Simulation summary

wurtzite Al0.67Sc0.33N with 16.7% Y on the cation sublattice, (0001) film, biaxial strain ε = +3%, one Al24Sc16Y8N48 quasirandom cell, no domain walls by DFT (LDA) (remark: not checked against measurements) => elastic stiffness coefficient c11 (Voigt notation) 241 GPa, elastic stiffness coefficient c12 (Voigt notation) 150 GPa, elastic stiffness coefficient c13 (Voigt notation) 129 GPa, elastic stiffness coefficient c33 (Voigt notation) 132 GPa, elastic stiffness coefficient c44 (Voigt notation) 121 GPa
Mo(CF3)F5(g) dissociating to MoF5(g) and CF3(g) by ωB97M-V//ωB97X-D3(BJ) (remark: not checked against measurements) => BDE at 0 K 0.83 eV
gas-phase reaction Al(EtCp) → Al + EtCp by a collision-limit estimate on ωB97M-V//PBE0-D3(BJ) with Lindemann falloff (remark: not checked against measurements) => log10 of the upper limit to the rate constant in s⁻¹ at 300 °C in 100 Pa of N2 -18.3
a free-standing (11-20) film of 10 cation layers cut from wurtzite (P63mc) ZnO, at +2% biaxial strain, bare by r²SCAN+rVV10 (remark: not checked against measurements; the k-mesh can miss a band edge) => ionization energy averaged over both surfaces 6.27 eV, average electron affinity (EA) of the top and bottom surfaces 4.88 eV, calculated band gap Eg (counting any surface states) 1.40 eV
Rh_Cu in CuAl2(001) (θ phase, Al-terminated, site depth 1.0 Å) by BEEF-vdW on rescaled rev-vdW-DF2 geometries (remark: the same calculation in rev-vdW-DF2 missed its lab check on pure metals) => ΔE_sub (Rh from Rh(s), Cu to Cu(s)) -1.84 eV, segregation energy ΔE_seg referenced to a like site 3.5 Å beneath the surface (negative values favour this site) -0.11 eV
Gd,Nb-codoped polar orthorhombic ZrO2 (Pca2₁) with 6.25% Gd and 6.25% Nb on the cation sites, no applied stress, one SQS realization with cell contents Zr28Gd2Nb2O64 by r²SCAN+rVV10 => V per cation 34.15 Å^3, d_polar, anion average, referenced to fluorite sites 0.286 Å
uncovered (0001) face of ruthenium, Hf atom (bonded to 4 Br, and to 4 Ru of the surface) of intact adsorbed HfBr4, adsorbed at an areal density of 0.99/nm² by r²SCAN on r²SCAN+rVV10 geometries => atoms-in-molecules (AIM) charge on Hf in the ground state 1.74 e, Bader charge of Hf with the core hole (hole charge included) 1.39 e, screening electrons gained by the adsorbate with the core hole (Bader count, which overstates charge transfer) 1.19
amorphous In-Ga-Zn oxide (In:Ga:Zn = 2:3:1), O atom (bonded to 2 In and 1 Ga; 3.82 Å from the defect) at interstitial H (charge -1; as a hydroxyl; nearest metals Ga at 2.4 Å, In at 2.6 Å, Ga at 2.6 Å, In at 3.0 Å and Zn at 3.1 Å) by DFT (r2SCAN) (remark: such values missed their lab check; a learned potential made the glass; metals trap two of the electrons, and in HSE06 such forms are almost never as stable as charge +1) => ¹⁷O NMR quadrupolar coupling parameter C_Q 4.75 MHz, electric field gradient asymmetry parameter 0.36
reaction of NH3 with Si(OH)2F–OSiH3 (model compound for SiO2) that cleaves the Si–O linkage in aqueous solution, 3 additional explicit H₂O, etchant at 1 mol L⁻¹, associative reaction path by r²SCAN-D4/SMD//B3LYP-D4 (remark: this method missed its lab check; the change with temperature is unreliable) => base-10 logarithm of the per-bond Eyring rate in s⁻¹ at 80 °C and an etchant concentration of 1 mol L⁻¹ -1.3
wurtzite CoO(0001) with 5.7 bridging OH per nm² (a model of cobalt's native oxide) versus amorphous SiO2 with 4.1 OH per nm², initial uptake of HfCl4 after the inhibitor butanethiol (100 Pa; a layer with a one-molecule gap in each cell wherever it stays), precursor at 10 Pa by transition-state theory on HSE06-D3(BJ)//r²SCAN+rVV10 (no better than guessing on published processes) (remark: r2SCAN+rVV10 missed its lab check on sticking probabilities; first steps on ideal surfaces, not a film's selectivity; one patch of a glass that a learned potential made; the limits are for a further step that takes 1 s or no time; the slab has a lower form; this approach missed its lab check on selectivity; uptake on oxidised Co is rough) => lower limit of log10 of the uptake rate on oxidised Co over that on SiO2 at 150 °C -7.1, upper limit of the base-10 logarithm of the uptake rate on oxidised cobalt relative to SiO2 at 150 °C 0.0
silver-doped penta-PdSe2 monolayer, silver on the palladium site, free-standing by rev-vdW-DF2 => favored charge state with the Fermi energy at the gap centre 0.00 e
gaseous Ta(NEtMe)3, name: tris(ethylmethylamido)tantalum by ωB97M-V//ωB97X-D3(BJ) => Ta 5d character of the vertically ionized orbital 65 %, Ta 6s character of the vertically ionized orbital 31 %, hole-orbital RMS radius (vertical ionisation) 1.7 Å
gaseous ZnCl(hmds), name: (bis(trimethylsilyl)amido)chlorozinc by ωB97X-D3(BJ) => Zn partial atomic charge (Hirshfeld) 0.56 e, Cl partial atomic charge (Hirshfeld) -0.31 e, Hirshfeld charge on the bis(trimethylsilyl)amido ligand -0.25 e
the gas-phase reaction RhCp(CO)(SMe2) → RhCp(SMe2) + CO by a collision-limit estimate on PBE0-D3(BJ) (remark: not checked against measurements; a ground state's spin is unsure) => log10 of the upper limit to the high-pressure-limit rate constant (s⁻¹) at 200 °C -7.2, log10 of the upper limit to the high-pressure-limit rate constant (s⁻¹) at 300 °C -2.6, log10 of the upper limit to the high-pressure-limit rate constant (s⁻¹) at 400 °C 0.7
gas-phase reaction AlH2(dmap) → AlH2 + dmap, dmap: 1-dimethylamino-2-propoxide by PBE0-D3(BJ) (remark: not checked against measurements) => 298 K enthalpy of reaction 544.6 kJ/mol, ΔrS(298 K, 1 bar) 195 J/(mol K)
Ti2InC (space group P63/mmc) by LAK (remark: not checked against measurements) => ρ₀λ product along a (constant mean free path approximation) 14.3 ×10⁻¹⁶ Ω m², (ρ₀λ)_c, constant mean free path 77.7 ×10⁻¹⁶ Ω m², (ρ₀λ)_avg, average over transport directions, constant mean free path 19.6 ×10⁻¹⁶ Ω m²
the reaction Ni(Me-amd)2* → Ni(CH3NC(CH3)NCH2)(Me-amd)* + H* on Ni-terminated δ-Ni2Si(100) (axes b < a < c), Me-amd: N,N'-dimethylacetamidinate by r²SCAN+rVV10//rev-vdW-DF2 (remark: this method puts whole depositions too far uphill) => ΔE_rxn (species adsorbed separately) -0.01 eV
H3O⁺-mediated hydrolysis of the Si–O bond of the SiO_xN_y model cluster Si(NH2)(OH)2-OSiH3 in water, 3 additional explicit H₂O, etchant at 1 mol L⁻¹, associative reaction path by r²SCAN-D4/SMD//B3LYP-D4 (remark: this method missed its lab check; the change with temperature is unreliable; probably overstates the barrier, as another protonated group would leave first) => base-10 logarithm of the per-bond Eyring rate in s⁻¹ at 80 °C and an etchant concentration of 1 mol L⁻¹ 8.0, base-10 logarithm of the per-bond Eyring rate in s⁻¹ at 160 °C and an etchant concentration of 1 mol L⁻¹ 7.0
Si0.5Ge0.5(100)-(2×1), with one H on each dimer atom versus amorphous SiO2 with 4.1 OH per nm², initial uptake of SiH4 with no inhibitor, p_precursor = 10 Pa by transition-state theory on r²SCAN+rVV10 (no better than guessing on published processes) (remark: this method missed its lab check on sticking probabilities; first steps on ideal surfaces, not a film's selectivity; one patch of a glass that a learned potential made; the slab has a lower form; this approach missed its lab check on selectivity) => log10 of the uptake rate on H-terminated SiGe over that on SiO2 (400 °C) -4.6, log10 of the uptake rate on H-terminated SiGe over that on SiO2 (500 °C) -3.8, log10 of the uptake rate on H-terminated SiGe over that on SiO2 (600 °C) -3.1
gaseous Rh(O2CH)3, name: tris(formato)rhodium by ωB97M-V//ωB97X-D3(BJ) => Rh 4d character of the added electron's orbital in the geometry-optimised anion 82 %, O 2p character of the added electron's orbital in the geometry-optimised anion 15 %, RMS radius of the excess-electron orbital in the relaxed anion 1.3 Å
gaseous WO2(NH2), name: amidodioxotungsten by ωB97M-V without VV10//ωB97X-D3(BJ) => molecular dipole moment 4.86 D
gas-phase reaction Hdmpd → CH3C(CH3)CHCCH2 + CH3, Hdmpd: 2,4-dimethyl-1,3-pentadiene, dmpd: 2,4-dimethylpentadienyl by a collision-limit estimate on CCSD(T)//PBE0-D3(BJ) with Lindemann falloff (remark: not checked against measurements) => log10 of the upper limit to the rate constant in s⁻¹ at 300 °C in 100 Pa of N2 -14.0
a-In-Ga-O (cation ratio In:Ga = 1:2), Ga atom (bonded to 5 O; to 4 O without the defect; 2.64 Å from the defect) at interstitial H (charge -1; as a hydroxyl; nearest metals Ga at 2.5 Å, In at 2.6 Å, Ga at 2.6 Å, In at 2.8 Å and Ga at 2.9 Å) by DFT (r2SCAN) (remark: not checked against measurements; a learned potential made the glass; metals trap two of the electrons, and in HSE06 such forms are almost never as stable as charge +1; includes a lasting rearrangement of the glass; without the cell's charged background, about 0.2 eV higher per unit of positive charge; with the core hole its sign may differ) => Ga 1s binding energy shift without final-state effects, relative to the Ga average in the defect-free film -0.11 eV, initial-state Ga 1s core-level binding energy shift relative to the same atom in the defect-free structure -0.18 eV
wurtzite gallium(III) nitride (space group #186), substitutional Na impurity at the Ga site, charge 0, spin 1, about Cs symmetry, nucleus: Na with 4 N at 2.18 to 2.25 Å, part of the defect, 2.25 Å from the atom with the most spin by hybrid DFT (HSE06) (remark: the isotropic part lacks core polarization) => isotropic ²³Na HFCC -8.26 MHz, ²³Na axial hyperfine parameter b (with A∥ = a + 2b) -5.46 MHz
alpha-aluminum oxide (space group #167), substitutional As impurity at the Al site, charge +1, spin 1/2, about C3 symmetry, nucleus: Al with 6 O at 1.83 to 2.02 Å, 2.73 Å from the atom with the most spin by r²SCAN on HSE06 geometries (remark: this charge is never the stable one; the isotropic part lacks core polarization) => ²⁷Al Fermi contact coupling A_iso -3.02 MHz, ²⁷Al anisotropic hyperfine constant b (A∥ = a + 2b) 0.54 MHz
SiO2(101) (α-cristobalite) with 4.9 F nm⁻², top Si atom (originally bonded to 3 O and 1 F) carrying 1 CH3 (the surface has 1 F fewer), surface area of 1.63 nm² per cell by r²SCAN+rVV10 => Bader charge q of the silicon atom 3.26 e, Σq_Bader over the ligands -0.69 e, displacement of the Si atom toward the vacuum 0.07 Å, minimum bond length of the Si atom to the surface 1.63 Å, no. of Si-surface bonds left 3
rock-salt MgO with 1 Be for Mg in 16 formula units, (111) film at -1% biaxial strain, space group Cm, pseudocubic axes a ≤ b ≤ c by PBEsol on r²SCAN+rVV10 geometries (remark: not checked against measurements) => mean Born effective charge Z*aa of O -1.96 e, average Born effective charge of O along the b axis -1.96 e, mean O Born charge Z* parallel to the c axis -1.96 e
Hg2Sn2Sr (space group #12), r2SCAN-optimized geometry with lattice parameters b < c < a by hybrid DFT (HSE06) => resistivity times electron mean free path (same λ for all states, from the directional mean of the conductivity) 43.7 ×10⁻¹⁶ Ω m²
AlN(0001), with OH on three in four of the top Al atoms and H2O on the rest, band of the O-H stretch of weakly hydrogen-bonded OH bonded to Al (the lower in wavenumber of 2 such; 5 modes per cell), 1.0 nm² cell by r²SCAN+rVV10 (remark: the slab has an unscreened polarization field; noisy force constants) => intensity-weighted average harmonic wavenumber 3710 1/cm, ω_harm (D in place of H) 2700 1/cm
dissociation of gaseous ZnCl(OAc)⁻ into ZnCl and OAc⁻ by ωB97M-V//ωB97X-D3(BJ) (remark: not checked against measurements) => dissociation energy at 0 K 2.01 eV
substitutional F on the S site in freestanding 1T-SnS2 monolayer by rev-vdW-DF2 (remark: depends on the cell's size; a carrier spreads over the cell; a lower bound, as the guest's own compounds aren't counted; not checked against measurements) => neutral dopant formation energy in Sn-rich conditions with F2(g) as the F reference -2.76 eV, neutral dopant formation energy in S-rich conditions with F2(g) as the F reference -2.20 eV
HfZrO4 (space group P-1), W on Zr's site, an ordered alloy by r²SCAN with HSE06 band edges (remark: spin-orbit coupling matters here, and is left out; less sure for a partly filled d or f shell; a charge may not be stable; the carriers may be the host's own; the host's gap may be too narrow) => transition level ε(2-/-) measured from the VBM 5.30 eV, transition level ε(2-/-) measured down from the CBM 0.08 eV